formula, case, theory, Pb 6p AO contribution to the excess-electron MO (optimized anion) [%], Br 4p AO contribution to the excess-electron MO (optimized anion) [%], root-mean-square (RMS) radius of the orbital occupied by the extra electron in the geometry-optimized anion [Å]
gaseous PbBr2, name: lead dibromide, ωB97M-V//ωB97X-D3(BJ), 87, 10, 2.1